Calculated properties

According to r2SCAN, the Cu_Ir + N_i defect complex in iridium (Fm3̄m, cubic) (108 atoms in the defect-free supercell) (remark: not checked against measurements; only an order of magnitude, with no vibrational entropy) has a log10 of the equilibrium association constant K = [XY]/([X][Y]) in dilute solution at 100 °C (pair and free-solute concentrations per host atom) of 4.1 and a log10 of the equilibrium association constant K = [XY]/([X][Y]) in dilute solution at 400 °C (pair and free-solute concentrations per host atom) of 2.6.
At the ωB97X-D3(BJ) level, the reactant complex of the gas-phase abstraction Ru(cod)(CO)3 + CH3 → Ru(cyclo[CH2CH2CHCHCH2CHCHCH])(CO)3 + CH4 (doublet; cod: 1,5-cyclooctadiene) shows a relative entropy at 298 K and 1 bar (vs. separated reactants) of -103.1 J/(mol K), a Hirshfeld partial charge summed over the first reactant's atoms of 0.00 e and a total spin population on the atoms of the first reactant of 0.02.
According to HSE06, Co on La's site in hexagonal La2O3 (P-3m1) (charge +1, spin 5/2, about C3v symmetry, nucleus: Co with 4 O at 1.79 to 1.84 Å, part of the defect and with the most spin) has a local spin population from Voronoi analysis of 3.239 electrons, a net s-electron spin within the atom's projector augmented-wave sphere of -0.009 electrons, a p-projected spin magnetization within the atom's PAW sphere of 0.069 electrons and a d-orbital spin population in the atom's PAW sphere of 3.129 electrons.
At the PBEsol ΔSCF on r²SCAN+rVV10 geometries level, a surface O atom (bonded to H and Zn, and to Hf of the adsorbate; donating an H bond to O; 0.5 Å above the adsorbate-free surface's top heavy atom; one of 2 alike) beside intact adsorbed HfCp(NMe2)3 on hydroxyl-terminated wurtzite ZnO(0001) with bridging OH at a surface density of 5.6 nm⁻² (adsorbed at a surface density of 0.92 × 10¹⁴ per cm²) (remark: its lab check passed, but had no case like this; the slab has an unscreened polarization field; partly dissociated, with a bond stretched by over 18%; the slab's own field lowers the top's lines by roughly 0.2 eV against the substrate's; a bond of the surface opens) shows a BE(O 1s) relative to E_vac of the surface prior to adsorption (single-line experimental calibration) of 533.90 eV and an O 1s binding energy shift relative to the substrate peak of 0.38 eV.
According to LAK on r²SCAN geometries, an O atom (neighbours Ga at 1.83 Å (which has 3 O), Zn at 1.95 Å (4 O), Zn at 2.09 Å (4 O), In at 2.39 Å (5 O); 2.63 Å from the defect) at an O vacancy with one H 4.0 Å away (charge 0; as H on metal; the missing O was bonded to 2 In and 2 Zn; the metals nearest to the vacant site are Ga at 1.8 Å, In at 2.0 Å, Zn at 2.1 Å, Zn at 2.8 Å and Zn at 3.3 Å) in amorphous multicomponent oxide with In, Ga and Zn cations in a mole ratio of 1:1:2 (remark: not checked against measurements; a learned potential made the glass; this form is never the stable one in HSE06) has an isotropic hyperfine interaction constant of the ¹⁷O nucleus of -72.0 MHz, a ¹⁷O HFC tensor principal value of least magnitude of -53.0 MHz, an oxygen-17 principal hyperfine parameter A of intermediate magnitude of -53.0 MHz and a ¹⁷O HFC tensor principal value of greatest magnitude of -109 MHz.
At the r²SCAN on r²SCAN+rVV10 geometries level, a surface Co atom (bonded to 6 Si, and to O and W of the adsorbate; 0.5 Å below the adsorbate-free surface's top heavy atom) beside reacted WOCl4 (split into Cl2OW (on Co and Si), Cl (on Si) and Cl (on Co and Si)) on bare CoSi₂(111) slab whose topmost trilayer is Si–Co–Si (adsorbed at a surface density of 0.91 × 10¹⁴ per cm²) (remark: other products may be lower) shows a Co Bader charge (ground state) of -0.47 e and a Bader charge on Co in the core-hole state, including the charge of the hole of -0.31 e.
At the HISS level, an O₂Si≡Si• centre near the SiO₂/Si(110) interface (1.4 Å into the amorphous SiO2 from interface 1, total charge 0, reaction: among the atoms of Si• + H2S, a step that breaks S-H and forms Si-H) (remark: one path at one site in one model; a more direct path may be much lower; not checked against measurements) shows an energy of the transition state with respect to the neutral dangling bond plus free H₂S of 0.96 eV.
At the r2SCAN level, tin diffusion via vacancies in gold dialuminide (Fm3̄m, cubic) (Al sublattice, paired with V_Al, rich limits at the elemental references or the onset of spontaneous vacancy formation, other compounds not considered) (remark: this method missed its lab check; diffusion in real samples may be far faster) shows an activation energy of diffusion with equilibrium vacancies, Au-rich of 1.97 eV and an activation energy of diffusion with equilibrium vacancies, Al-rich of 2.70 eV.